Computed values

HSE06 with spin–orbit coupling predicts that orthorhombic Ca2Ge has a undoped Seebeck coefficient (600 K) of -131 μV/K and a undoped Seebeck coefficient (900 K) of -135 μV/K.
r2SCAN predicts that EuHgSn in No. 186 (remark: without LO-TO splitting) has a highest zone-center phonon of 133 cm⁻¹.
r2SCAN predicts that stannite-type Cu2ZnSiS4 (at 300 K) has a lattice thermal conductivity within one 100 nm grain (a) of 3.2 W/(m K), a lattice thermal conductivity within one 100 nm grain (b) of 3.2 W/(m K) and a lattice thermal conductivity within one 100 nm grain (c) of 2.7 W/(m K).
r²SCAN with spin–orbit coupling predicts that holes in MgCdTe2 in No. 8 has a Seebeck coefficient at 600 K (doping 1e+18 per cm³) of 607 μV/K, a Seebeck coefficient at 600 K (doping 1e+19 per cm³) of 410 μV/K, a Seebeck coefficient at 600 K (doping 1e+20 per cm³) of 220 μV/K and a Seebeck coefficient at 600 K (doping 1e+21 per cm³) of 76 μV/K.
r²SCAN+U and HSE06 gives CaV4O10 in No. 25 a highest polar longitudinal frequency of 1096 cm-1.
HSE06 with spin–orbit coupling gives HgCdSe2 in No. 8 a undoped carriers of each sign (300 K) of 7.2e+13 per cm³, a undoped carriers of each sign (600 K) of 4.5e+16 per cm³ and a undoped carriers of each sign (900 K) of 5.3e+17 per cm³.
r²SCAN+rVV10 gives Cs3SbS4 in No. 62 (at 300 K) a frequency below which heat is carried (50%) of 21 cm-1 and a frequency below which heat is carried (90%) of 63 cm-1.
HSE06 with spin–orbit coupling gives electrons as charge carriers in TiTa(PO4)3 in No. 161 (remark: The electrons are so heavy that they may hop rather than move in bands, which the calculation assumes) a Seebeck coefficient at 300 K (doping 1e+18 per cm³) of -761 μV/K, a Seebeck coefficient at 300 K (doping 1e+19 per cm³) of -562 μV/K, a Seebeck coefficient at 300 K (doping 1e+20 per cm³) of -364 μV/K and a Seebeck coefficient at 300 K (doping 1e+21 per cm³) of -161 μV/K.
r²SCAN+rVV10 predicts that HfTiS4 in P2/m (at 300 K) has a frequency below which heat is carried in 100 nm grains (50%) of 59 cm-1 and a frequency below which heat is carried in 100 nm grains (90%) of 166 cm-1.
r²SCAN with spin–orbit coupling predicts that HfCoAs in No. 62 (remark: The undoped crystal's own electrons and holes change the coefficient by 10 μV/K or more up to 10²¹ per cm³ at 300 K, up to 10²¹ at 600 K and up to 10²¹ at 900 K, and the second set's often at heavier doping and lower temperature too. Those values, of which some even have their sign reversed, hang on the overlap, and on giving electrons and holes the same relaxation time. r2SCAN can close a real gap. HSE06 gives these bands no gap) has a undoped carriers of each sign (300 K) of 1e+20 per cm³, a undoped carriers of each sign (600 K) of 2.9e+20 per cm³ and a undoped carriers of each sign (900 K) of 6e+20 per cm³.
r²SCAN+rVV10 gives Ge3AsP2 in No. 12 (at 300 K) a median speed (heat carriers along the best direction) of 2.1 km/s and a median lifetime (heat carriers along the best direction) of 38 ps.
r2SCAN gives Cs3B6H12Se4Br in No. 186 (remark: signs depend on the cell's orientation) a piezoelectric stress coefficient (e15) of 0.00 C/m², a piezoelectric stress coefficient (e31) of 0.00 C/m² and a piezoelectric stress coefficient (e33) of 0.10 C/m².